{"compound": "monoclinic Au2Cs4HRb", "space_group": "#12", "method": "DFT-r2SCAN", "λ at the reflectance dip [nm]": 520, "dip reflectance [%]": 4}
{"compound": "tetragonal Cu4Si3Th", "space_group": "#123", "method": "DFT-r2SCAN", "λ at the reflectance dip [nm]": 740, "dip reflectance [%]": 44}
{"compound": "orthorhombic AgCu3Sr4", "space_group": "#25", "method": "DFT-r2SCAN", "λ at the reflectance dip [nm]": 400, "dip reflectance [%]": 42}
{"compound": "orthorhombic Ge2SrZn", "space_group": "#63", "method": "DFT-r2SCAN", "λ at the reflectance dip [nm]": 440, "dip reflectance [%]": 43}
{"compound": "cubic Ba2LuCmO6", "space_group": "#225", "method": "DFT-r2SCAN", "λ at the reflectance dip [nm]": 660, "dip reflectance [%]": 6}
{"compound": "cubic AlNiPtSc", "space_group": "#216", "method": "DFT-r2SCAN", "λ at the reflectance dip [nm]": 510, "dip reflectance [%]": 35}
{"compound": "Mg6PdSb2", "space_group": "P-62m", "method": "DFT-r2SCAN", "λ at the reflectance dip [nm]": 410, "dip reflectance [%]": 46}
{"compound": "tetragonal Br5Cs3I2Tl2", "space_group": "#139", "method": "r2SCAN+rVV10", "λ at the reflectance dip [nm]": 470, "dip reflectance [%]": 8}
{"compound": "orthorhombic Ba3Mg3Sn8", "space_group": "#71", "method": "DFT-r2SCAN", "λ at the reflectance dip [nm]": 660, "dip reflectance [%]": 45}
{"compound": "orthorhombic NO2Ti6", "space_group": "#58", "method": "DFT-r2SCAN", "λ at the reflectance dip [nm]": 390, "dip reflectance [%]": 47}
{"compound": "orthorhombic Bi2MgO5", "space_group": "#63", "method": "DFT-r2SCAN", "λ at the reflectance dip [nm]": 600, "dip reflectance [%]": 9}
{"compound": "NbCo4Ag", "space_group": "F-43m", "method": "DFT-r2SCAN", "λ at the reflectance dip [nm]": 500, "dip reflectance [%]": 52}
{"compound": "tetragonal CMnSc2Sn", "space_group": "#123", "method": "DFT-r2SCAN", "λ at the reflectance dip [nm]": 600, "dip reflectance [%]": 42}
{"compound": "cubic AgPd4Se8", "space_group": "#216", "method": "DFT-r2SCAN", "λ at the reflectance dip [nm]": 450, "dip reflectance [%]": 49}
{"compound": "MgNiSn", "space_group": "F-43m", "method": "DFT-r2SCAN", "λ at the reflectance dip [nm]": 410, "dip reflectance [%]": 31}
{"compound": "CsAuCl3", "space_group": "Pm-3m", "method": "r2SCAN+rVV10", "λ at the reflectance dip [nm]": 520, "dip reflectance [%]": 2}
{"compound": "rhombohedral Ca2In2Mg2Sr", "space_group": "#166", "method": "DFT-r2SCAN", "λ at the reflectance dip [nm]": 420, "dip reflectance [%]": 48}
{"compound": "hexagonal Al5InSr5", "space_group": "#187", "method": "DFT-r2SCAN", "λ at the reflectance dip [nm]": 390, "dip reflectance [%]": 47}
{"compound": "MoSb", "space_group": "P4/nmm", "method": "r2SCAN+rVV10", "λ at the reflectance dip [nm]": 520, "dip reflectance [%]": 53}
{"compound": "tetragonal AlCMnSc2", "space_group": "#123", "method": "DFT-r2SCAN", "λ at the reflectance dip [nm]": 500, "dip reflectance [%]": 44}
{"compound": "monoclinic Sc6SeSi2Te3", "space_group": "#12", "method": "DFT-r2SCAN", "λ at the reflectance dip [nm]": 500, "dip reflectance [%]": 35}
{"compound": "Mg6AgSn", "space_group": "P-6m2", "method": "DFT-r2SCAN", "λ at the reflectance dip [nm]": 700, "dip reflectance [%]": 75}
{"compound": "orthorhombic ordered Zr0.5Ti0.5Pd2", "space_group": "#63", "method": "DFT-r2SCAN", "λ at the reflectance dip [nm]": 560, "dip reflectance [%]": 49}
{"compound": "cubic O6PaRb2W", "space_group": "#225", "method": "DFT-r2SCAN", "λ at the reflectance dip [nm]": 640, "dip reflectance [%]": 6}